Ga dangling bond (backed by two As and one O) with added NH2 near the interface of Al2O3 on cation-terminated In0.5Ga0.5As(001), 0.3 Å into the In0.5Ga0.5As from interface 2, the lower cation-terminated (001) face of In0.5Ga0.5As against Al2O3
functional: HSE06
remark: one site in one model; shallow levels aren't counted; a lower structure may be missing; the passivant also bonds to other atoms
defect charge q stable over the whole In₀.₅Ga₀.₅As bandgap: 0.00 e